Q: What does rev-vdW-DF2 give for ZrCl4 adsorbed on bare θ-TaN(0001), ending in Ta (coverage 1.12 per nm², intact) (remark: partly dissociated, with a bond stretched by over 18%; the surface is metastable, as it has a lower form; at best metastable, as a reacted form is lower in r2SCAN+rVV10)?
A: The minimum Zr-Ta distance between adsorbate Zr and surface Ta is 2.74 Å.